## Hf(NH3)I adsorbed on the Hf/N termination of HfN(100)
rev-vdW-DF2 results
total net Bader charge summed over the adsorbate atoms: 0.07 e
adsorption-induced work function change at a coverage of one adsorbate per 1.03 nm²: -0.47 eV
maximum harmonic vibrational wavenumber of the adsorbate: 3411 cm^-1

## cyclo-CCCHCHCCHCHCH adsorbed on Rh(100)
rev-vdW-DF2 results
total net Bader charge summed over the adsorbate atoms: -0.53 e
adsorption-induced work function change at a coverage of one adsorbate per 1.16 nm²: -0.83 eV
maximum harmonic vibrational wavenumber of the adsorbate: 3044 cm^-1

## SiH2Cl adsorbed on a silicon-terminated C54 TiSi2(111) surface already carrying 4.4 CH3CH(CH3)O per square nanometer, slab cell with a surface area of 1.36 nm²
rev-vdW-DF2 results
remark: the surface itself rearranges; the layer rearranges into a higher form than its reference, and a lower one may exist; the layer has a lower arrangement that the search missed; the search may have missed a lower arrangement of the layer
total net Bader charge summed over the adsorbate atoms: -0.94 e
ΔΦ_ads: 0.39 eV
maximum harmonic vibrational wavenumber of the adsorbate: 1526 cm^-1

## CH2CH2I adsorbed on Ru(0001) precovered with 2.9 tmm per nm², 1.02 nm² cell, tmm: trimethylenemethane
rev-vdW-DF2 results
remark: an adsorbed state may be short-lived
total net Bader charge summed over the adsorbate atoms: -0.42 e
ΔΦ_ads: 0.53 eV
maximum harmonic vibrational wavenumber of the adsorbate: 3116 cm^-1

## H3SiNMe2 on the clean RuO2(110) surface, adsorbed without dissociation, 0.85/nm²
r2SCAN+rVV10 results
remark: the slab's magnetism is unchecked; the slab's magnetism is probably much exaggerated; at best metastable, as a reacted form is lower in r2SCAN+rVV10
q_ads (Bader, net): 0.29 e
change in work function on adsorption (ΔΦ): -0.95 eV
absolute net spin population of the adsorbate from Hirshfeld analysis: 0.00 μB

## Ta(NtBu)(NEt2)3 adsorbed on chlorinated rutile TiO2(110), with 2.6 terminal Cl and 2.6 bridging Cl per nm², adsorbed without dissociation, 0.44/nm²
r2SCAN+rVV10 results
remark: the gap nearly closes, so it's sensitive to the cell and method
q_ads (Bader, net): 0.56 e
adsorption-induced vacuum level shift: -1.42 eV
absolute net spin population of the adsorbate from Hirshfeld analysis: 0.56 μB

## Al(hfac)Cl adsorbed on Al/Cu-terminated η2-CuAl(001) (axes b < c < a), hfac: hexafluoroacetylacetonate
rev-vdW-DF2 results
total net Bader charge summed over the adsorbate atoms: -1.30 e
adsorption-induced work function change at a coverage of one adsorbate per 1.48 nm²: 0.72 eV
maximum harmonic vibrational wavenumber of the adsorbate: 3099 cm^-1

## O2 on a free-standing MoSe2 monolayer, adsorbed without dissociation, 0.66/nm²
r2SCAN+rVV10 results
remark: at best metastable, as a reacted form is lower in r2SCAN+rVV10
q_ads (Bader, net): -0.01 e
adsorption-induced vacuum level shift: -0.01 eV
absolute net spin population of the adsorbate from Hirshfeld analysis: 1.99 μB

## SiH3(NMe2) adsorbed on bare monoclinic ZrO2(001), adsorbed without dissociation, 0.93/nm²
r2SCAN+rVV10 results
remark: the surface is metastable, as it has a lower form; at best metastable, as a reacted form is lower in r2SCAN+rVV10
q_ads (Bader, net): 0.39 e
adsorption-induced vacuum level shift: -0.37 eV

## AlH3(N(CH3)3) adsorbed on Al/Ni-terminated NiAl(110) precovered with 3.7 (Cp) per nm², slab cell with a surface area of 1.64 nm²
rev-vdW-DF2 results
remark: the layer rearranges into a higher form than its reference, and a lower one may exist
total net Bader charge summed over the adsorbate atoms: 0.41 e
ΔΦ_ads: -0.18 eV

## NiCp(NO) adsorbed on Ni/Si-terminated NiSi(111) precovered with 5.2 Cl per nm², slab cell with a surface area of 1.16 nm²
rev-vdW-DF2 results
remark: the layer rearranges into a higher form than its reference, and a lower one may exist; the search may have missed a lower arrangement of the layer
total net Bader charge summed over the adsorbate atoms: -1.80 e
ΔΦ_ads: -0.65 eV
maximum harmonic vibrational wavenumber of the adsorbate: 3184 cm^-1

## Al(CH3CH(CH2)CH3)(CH2CHCH2) adsorbed on Al-terminated Ni2Al3(10-11)
rev-vdW-DF2 results
total net Bader charge summed over the adsorbate atoms: -1.77 e
adsorption-induced work function change at a coverage of one adsorbate per 1.21 nm²: 0.01 eV
maximum harmonic vibrational wavenumber of the adsorbate: 2998 cm^-1